{"formula": "baddeleyite (zirconium dioxide)", "case": "Tc replacing Zr, q = +1, S = 1, approximate C1 symmetry", "xc": "PBEsol on HSE06 geometries", "total spin-up minus spin-down population of the O atoms [electrons]": 0.50, "total spin-up minus spin-down population of the Tc atoms [electrons]": 1.45, "total spin-up minus spin-down population of the Zr atoms [electrons]": 0.06}
{"formula": "rutile stannic oxide", "case": "Rh replacing Sn, charge 0, spin 1/2, about D2h symmetry", "xc": "DD-PBE0 on HSE06 geometries", "total spin-up minus spin-down population of the O atoms [electrons]": 0.29, "total spin-up minus spin-down population of the Rh atoms [electrons]": 0.72, "total spin-up minus spin-down population of the Sn atoms [electrons]": -0.01}